Computed values

compound, space group, functional, energy of mixing from Cu2ZnSnSe2Te2 and Cu2ZnSnS2Te2 in the Fmm2 structure [meV/atom]
ordered Cu₂ZnSnSe₁.₅S₀.₅Te₂, Cm, DFT-r2SCAN, 0.153